Q: What does r2SCAN meta-GGA give for LiSb3O4Br2 [#38]?
A: The calculated density is 5.61 g/cm³ and the cohesion energy is 3.69 eV/atom.

Task: estimate the vdW-DF3-opt2 result for CaGaBr3 (calcium gallium bromide) [#148].
Answer: calculated density 3.52 g/cm³

Q: What does GGA-PBE give for Na4SnSb3 (sodium tin antimonide) [#25] (wavelength: 633, thickness: 10)?
A: The CIELAB b* is 9, the metric chroma (C*) is 10, the total solar absorptance of a smooth, flat surface is 43 %, the daylight transmission through a film of thickness 10 nm is 42 % and the photon-energy span of the hyperbolic band is 0.88 eV.

Q: What does Boltzmann equation in PET-MAD, on a structure that the potential relaxed and DFT didn't give for LN-type TiZnO3 (temperature: 300)?
A: The off-diagonal fraction κOD/κL at 300 K (phonon Boltzmann transport, MLFF) is 12 %, the 4-phonon scattering normalised by total scattering for heat-transporting modes at 300 K (phonon Boltzmann equation, MLFF) is 11 % and the cutoff MFP giving half of the total lattice thermal conductivity at 300 K by the BTE with a machine-learned force field is 26.4 nm.

In the lab, TaSe2 (α) shows a density of 8.6 g/cm³.
Q: What does optB86b-vdW give for 4Hc-TaSe2?
A: The calculated density is 8.56 g/cm³, the energy relative to competing phases is -56 meV atom⁻¹ and the electronic DOS g(EF) is 0.87 per eV per atom.

Task: estimate the r²SCAN+rVV10 result for HfZr2Cl6 (hafnium zirconium chloride) [#8].
Answer: magnetic moment per atom 0.00 μB/atom

Q: What does r²SCAN+rVV10 give for Tl2HgSnSe4 (thallium mercury tin selenide) [#121]?
A: The ΔEf is -0.44 eV/atom.

Task: estimate the r2SCAN meta-GGA result for Ca2ZnH6 (calcium zinc hydride) [#225].
Answer: calculated Eg^dir 1.19 eV

Task: estimate the r2SCAN meta-GGA result for KSrSb (potassium strontium antimonide) [#216].
Answer: ΔEf -0.92 eV/atom

Task: estimate the r2SCAN meta-GGA result for VMoO5(OH) [P1].
Answer: ΔEf -2.02 eV/atom

Task: estimate the HSE06 hybrid DFT result for KHS [#160].
Answer: calculated energy gap 4.49 eV

Q: What does HSE06 hybrid DFT give for SnGeO3 [#148]?
A: The calculated Eg^dir is 4.14 eV, the calculated band gap with SOC is 3.69 eV, the calculated density is 4.92 g/cm³ and the energy relative to competing phases is -27 meV atom⁻¹.